Crystal & Space group & experiment & Method & Remark & Result \\
\hline
SnAlTaTi5O & Pmn21, #31 & - & r2SCAN meta-GGA & the magnetic order is undecided & magnetization M 0.1 Bohr magnetons per atom \\
Ir2AlO6(211) surface & Pbcn, #60 & - & r2SCAN meta-GGA & - & surface energy σ 1.7 J m⁻² \\
Sn2CaP2 & R-3m, #166 & - & HSE06 hybrid DFT & - & calculated bandgap 0.0 eV \\
Ga2S3 & R3m, #160 & Ga2S3 (Cc): band gap 2.8 eV & HSE06 hybrid DFT & - & calculated bandgap 2.5 eV \\
Cr2AgF7(100) surface & P-1, #2 & - & r2SCAN meta-GGA & - & surface energy σ 0.7 J m⁻² \\
ZnMn3B4(013) surface & Pmmm, #47 & - & r2SCAN meta-GGA & - & surface energy σ 1.8 J m⁻² \\
WCdY2O7 & Cmcm, #63 & - & HSE06 hybrid DFT & - & calculated bandgap 2.8 eV \\
InAg3F6 & P-31c, #163 & - & r2SCAN+rVV10, averaged at 300 K & - & ⟨mh*⟩ 13.71 m₀ \\